{"compound": "wurtzite GaN", "system": "lithium–manganese defect pair (LiGa–MnGa), charge 0, spin 1, about Cs symmetry, nucleus: Ga with 4 N at 1.92 to 2.00 Å, 3.18 Å from the atom with the most spin, mean of 2 alike", "method": "r²SCAN on HSE06 geometries", "⁶⁹Ga quadrupole coupling constant [MHz]": 24.4, "spin density integrated over the atom's Voronoi cell [electrons]": 0.012}
{"compound": "beta-Ga2O3", "system": "sulfur–sulfur defect pair (SO–SO), charge +1, spin 1/2, on the O site with 3 Ga at a mean 1.91 Å and the O site with 3 Ga at a mean 1.91 Å, about Ci symmetry, nucleus: Ga with 4 O at 1.83 to 1.86 Å, 4.77 Å from the atom with the most spin, mean of 2 alike", "method": "r²SCAN on HSE06 geometries", "remark": "this charge is never the stable one; the sign means little, as η is near 1", "⁶⁹Ga quadrupole coupling constant [MHz]": -14.4}